Calculations on ordered AuGa0.5Al0.5 [P21/c, No. 14] with r²SCAN yield an E_form of -0.25 eV/atom.